Computed values

antipolar orthorhombic (Pbca) ZrO2 with Se on 6.25% of the anion sites, fully relaxed Zr32O60Se4 supercell / r2SCAN+rVV10 / average effective coordination number of Zr 6.4 / d_mean(Zr), bond length 2.161 Å / average effective coordination number of O 3.4 / d_mean(O), bond length 2.155 Å / average effective coordination number of Se 4.3 / d_mean(Se), bond length 2.654 Å
Zr-site-substituted SrZrO3 in the perovskite structure (4 Sn per 8 f.u.), SG P-1, 1 SQS cell, unstressed / r2SCAN+rVV10 (remark: not checked against measurements) / effective CN of Zr atoms 6 / maximum displacement d_max of Zr from its ideal site 0.00 Å / average bond length at the Sn sites 2.064 Å / d_min of Sn bonds 2.048 Å / effective CN of Sn atoms 6 / maximum displacement d_max of Sn from its ideal site 0.00 Å